{"formula": "In3Au2Sb2P3", "sg": "Cm, #8", "xc": "PBEsol+D3(BJ)", "remark": "doubtful: it includes the strain energy of another functional's geometry", "mixing enthalpy with respect to C2/m In3Au2Sb5 and C2/m In3Au2P5 [meV atom⁻¹]": 6.324}
{"formula": "CuSiO3 (copper metasilicate)", "sg": "Pmma, #51", "case": "point defect As_{O} (2-fold site), on 1 of 24 sublattice sites", "xc": "r2SCAN+rVV10", "remark": "not the ground state", "energy of substitution [eV]": 6.08}
{"formula": "Cs2PdTe2 (cesium palladium telluride)", "sg": "Immm, #71", "xc": "r2SCAN", "volume per atom [Å^3/atom]": 39.1}
{"formula": "NbSe2Br2", "sg": "C2/m, #12", "case": "atomically thin sheet, thickness 1 layer", "xc": "MS1", "theoretical band gap [eV]": 1.53}
{"formula": "intermetallic Au2ZnAl2(010) surface", "sg": "Pmmn, #59", "case": "film thickness 10.8 Å", "xc": "optB88-vdW", "remark": "doubtful: it includes the strain energy of another functional's geometry", "surface energy σ [J m-2]": 1.06}
{"formula": "HfCoAs (hafnium cobalt arsenide)", "sg": "Pnma, #62", "case": "neutral point defect V_{Co}, 24-site supercell, all Δμ = 0 relative to the elemental phases", "xc": "PBEsol", "formation energy E_f [eV]": 1.06}
{"formula": "Ba2Zr3O8 (barium zirconium oxide)", "sg": "C2/m, #12", "case": "(110) face, film thickness 11.5 Å", "xc": "SG4", "EA [eV]": 1.19}
{"formula": "ordered Hf0.5Ti0.5F3", "sg": "Fm-3m, #225", "xc": "HSE12s", "maximum local spin moment [μ_B]": 1.669}
{"formula": "Mg4Zn4S7Se", "sg": "P3m1, #156", "case": "neutral point defect V_{Zn} (site 2 of 4), 48-atom simulation cell", "xc": "r2SCAN", "theoretical largest Eg near the Fermi energy [eV]": 2.321, "theoretical HOMO-LUMO gap [eV]": 0.000}
{"formula": "ZrTiTe2Se2", "sg": "P2/m, #10", "xc": "r2SCAN+D3(BJ)", "formation energy from the elements [eV/atom]": -1.18}
{"formula": "baddeleyite-type titanium dioxide", "sg": "P21/c, #14", "case": "point defect Sn_{Ti}, on 1 of 8 sublattice sites", "measured": "undoped TiO2 (phase not stated): band gap 3.1 eV (approximate)", "xc": "DD-r2SCANH", "theoretical largest Eg near the Fermi energy [eV]": 4.197, "theoretical HOMO-LUMO gap [eV]": 4.197}
{"formula": "intermetallic Pt2CuAl", "sg": "P4/mmm, #123", "case": "point defect Na_{Al}, on 1 of 8 sublattice sites", "xc": "r2SCAN", "density of states within about 0.4 eV of the Fermi energy [states/eV per atom]": 0.244}